Computed values

Crystal	System	Method	Remark	Result
GaN (space group P63mc) doped with 1.2×10²¹ cm⁻³ O (2.78% of the N sublattice)	periodic neutral impurities, r2SCAN lattice of the undoped host, spin-orbit coupling neglected	TASK on r2SCAN geometries	the same calculation in HSE06 missed its lab check	calculated change in E_g on adding as many electrons to the undoped host in jellium -0.045 eV; optical bandgap increase of the undoped host with as many excess electrons in a homogeneous neutralizing background 1.480 eV; electron effective mass from the plasma frequency (undoped host in jellium, same n) 0.444 m0; unscreened free-carrier plasma energy of the undoped crystal with as many electrons and a uniform neutralising background 1.95 eV
GaN (space group P63mc) doped with 1.2×10²¹ cm⁻³ Zn (2.78% of the Ga sublattice)	periodic neutral impurities, r2SCAN lattice of the undoped host, spin-orbit coupling neglected	TASK on r2SCAN geometries	the same calculation in HSE06 missed its lab check	calculated energy gap change of the dopant-free host with an equal number of holes in a homogeneous neutralizing background 0.035 eV; increase in the absorption threshold energy on adding the same number of holes to the undoped host in jellium 0.312 eV; hole optical mass in the jellium-doped pure host at equal carrier density 1.40 m0; unscreened plasma frequency ħω_p (undoped host, same hole density, compensating jellium) 1.10 eV
Tl-substituted SiGe (F-43m, 3.12% Tl occupancy on the Ge site, 7.3×10²⁰ cm⁻³)	periodically doped ordered alloy, neutral impurities, r2SCAN cell parameters from before doping, excluding SOC	TASK on r2SCAN geometries	the same calculation in HSE06 missed its lab check	calculated energy gap change of the dopant-free host with an equal number of holes in a homogeneous neutralizing background 0.018 eV; hole optical mass in the jellium-doped pure host at equal carrier density 0.294 m0; unscreened plasma frequency ħω_p (undoped host, same hole density, compensating jellium) 1.85 eV
S-substituted InP (F-43m, P-site dopant fraction 6.25%, dopant concentration 1.2×10²¹ cm⁻³)	neutral dopants in a periodic supercell, lattice constants fixed at the undoped r2SCAN+rVV10 values, without SOC	r2SCAN meta-GGA	the same calculation in HSE06 missed its lab check	calculated change in E_g on adding as many electrons to the undoped host in jellium -0.018 eV
InGaZnO4 (R3m) with Ti on 11.1% of the Zn sites (1.4×10²¹ cm⁻³)	crystal with Ga and Zn in separate layers, periodic array of neutral dopants, at the undoped r2SCAN lattice, no spin-orbit coupling	LAK on r2SCAN geometries	the same calculation in HSE06 missed its lab check	calculated change in E_g on adding as many electrons to the undoped host in jellium 0.017 eV; optical bandgap increase of the undoped host with as many excess electrons in a homogeneous neutralizing background 1.343 eV; electron effective mass from the plasma frequency (undoped host in jellium, same n) 0.465 m0; unscreened free-carrier plasma energy of the undoped crystal with as many electrons and a uniform neutralising background 2.01 eV
heavily boron-doped 3C-SiC (F-43m, doping concentration 3.0×10²¹ cm⁻³, 6.25% Si-site substitution)	periodic neutral impurities, r2SCAN lattice of the undoped host, spin-orbit coupling neglected	r2SCAN meta-GGA	the same calculation in HSE06 missed its lab check	calculated energy gap change of the dopant-free host with an equal number of holes in a homogeneous neutralizing background 0.077 eV; hole optical mass in the jellium-doped pure host at equal carrier density 0.740 m0; unscreened plasma frequency ħω_p (undoped host, same hole density, compensating jellium) 2.37 eV
P-doped Ge (Fd-3m, 3.4×10²⁰ cm⁻³, 0.781 at.% substitutional P)	non-SOC calculation, ordered array of neutral impurities, host at its undoped r2SCAN lattice constants, conduction band edge defined at L	HSE06 on r2SCAN geometries	this method missed its lab check; the band edge that is followed isn't the host's outermost in this method	calculated change in E_g on adding as many electrons to the undoped host in jellium -0.015 eV
Si₃Ge (P-4m2) at a substitutional As doping level of 1.5×10²¹/cm³ (12.5% of Ge positions)	periodically doped ordered alloy, neutral impurities, r2SCAN cell parameters from before doping, excluding SOC	LAK on r2SCAN geometries	the same calculation in HSE06 missed its lab check	calculated change in E_g on adding as many electrons to the undoped host in jellium 0.001 eV
Si3Ge (P-4m2) with Sb on 6.25% of the Ge sites (7.5×10²⁰ cm⁻³)	ordered alloy, periodic array of neutral dopants, at the undoped r2SCAN lattice, no spin-orbit coupling	r2SCAN meta-GGA	the same calculation in HSE06 missed its lab check	calculated change in E_g on adding as many electrons to the undoped host in jellium -0.001 eV
Si3Ge (P-4m2) with In on 2.08% of the Ge sites (2.5×10²⁰ cm⁻³)	ordered alloy, periodic array of neutral dopants, at the undoped r2SCAN lattice, no spin-orbit coupling	TASK on r2SCAN geometries	the same calculation in HSE06 missed its lab check	calculated energy gap change of the dopant-free host with an equal number of holes in a homogeneous neutralizing background 0.006 eV; hole optical mass in the jellium-doped pure host at equal carrier density 0.287 m0; unscreened plasma frequency ħω_p (undoped host, same hole density, compensating jellium) 1.10 eV
Si3Ge (P-4m2) with B on 12.5% of the Ge sites (1.5×10²¹ cm⁻³)	ordered alloy, periodic array of neutral dopants, at the undoped r2SCAN lattice, no spin-orbit coupling	TASK on r2SCAN geometries	the same calculation in HSE06 missed its lab check	calculated energy gap change of the dopant-free host with an equal number of holes in a homogeneous neutralizing background 0.034 eV; hole optical mass in the jellium-doped pure host at equal carrier density 0.345 m0; unscreened plasma frequency ħω_p (undoped host, same hole density, compensating jellium) 2.45 eV
Mg-substituted GaAs (F-43m, 3.12% Mg occupancy on the Ga site, 6.9×10²⁰ cm⁻³)	periodic neutral impurities, r2SCAN lattice of the undoped host, spin-orbit coupling neglected	TASK on r2SCAN geometries	the same calculation in HSE06 missed its lab check	calculated energy gap change of the dopant-free host with an equal number of holes in a homogeneous neutralizing background 0.009 eV; increase in the absorption threshold energy on adding the same number of holes to the undoped host in jellium 0.429 eV; hole optical mass in the jellium-doped pure host at equal carrier density 0.402 m0; unscreened plasma frequency ħω_p (undoped host, same hole density, compensating jellium) 1.54 eV